Formula  Space group  Theory  Bulk resistivity times mean free path along the axis where the product is largest [×10⁻¹⁶ Ω m²]
Ca2Rh5SnSi2  P4/mbm, No. 127  DFT (r2SCAN)  61.9
Mg2Rh2Ga  P4/mbm, No. 127  DFT (r2SCAN)  39.9